DFT results

Q: What does WC give for a neutral vacancy on the O sublattice (site 3 of 5) in K2 Nb1 O6 Ta1 (Amm2) (30-site supercell, all Δμ = 0 relative to the elemental phases) (remark: doubtful: it includes the strain energy of another functional's geometry)?
A: The formation energy is 5.97 eV.